LAK predicts that GeCu3 in P63/mmc, No. 194 has a theoretical E_gap of 0.00 eV.

r²SCAN predicts that Mo5W2Al in I4/mmm, No. 139 has a ρ of 11.66 g cm⁻³, a mean distance to the closest neighbouring atom of 2.699 Å, a cell length a of 4.454 Å, a unit-cell parameter c of 12.56 Å and an Al-site bond length averaged over the 8 nearest neighbours of 2.745 Å.

MACE-MPA-0 (machine-learned potential) predicts that Sn7Se4Te3 in R3m has a single-crystal elastic constant C44 of 33.77 GPa, a Hill-averaged Poisson ratio of 0.293, a polycrystalline longitudinal elastic wave velocity vl of 3.375 km s⁻¹, a polycrystalline shear wave velocity of 1.825 km s⁻¹ and a Debye temperature from elastic constants of 195.8 K.

GGA-PBEsol gives ZnBaSbH in P3m1, No. 156 a conduction-band effective mass of 0.17 m0.

DD-r2SCANH gives Ga4InPAs4 in R3m, No. 160 (at a pressure of 2 GPa) a theoretical E_gap of 1.11 eV.

PET-OMAD-S (machine-learned potential) predicts that MnTi3 in Immm, No. 71 (at a pressure of 1.5 GPa) (remark: without LO-TO splitting) has a highest optical phonon frequency at Γ of 292 cm-1.

GGA-PBEsol gives GaBNP in P3m1, No. 156 (biaxially strained by -4.5% in the (10-10) plane) a mean atomic volume of 10.9 Å^3/atom.

GGA-PBEsol predicts that Ca2OTe in P4/nmm, No. 129 has a bulk modulus B of 57 GPa.

HSE06 gives PtLi2K2O4 in C2/m, No. 12 (under uniaxial strain of -0.5% in the [001] direction) a lowest zone-center optical phonon frequency (negative if imaginary) of 85.99 cm-1.

MACE-MPA-0+D3(BJ) (machine-learned potential) predicts that SbGaTe3 in P21/m, No. 11 has a mean atomic volume of 31.2 Å^3/atom.

HSE06 predicts that Pt5AlP in P4/mmm, No. 123 (remark: without LO-TO splitting) has a highest optical phonon frequency at Γ of 359 cm-1.

PET-MAD-S 1.6 (machine-learned potential) predicts that La2PSb in R-3m, No. 166 has a mean atomic volume of 31.0 Å^3/atom.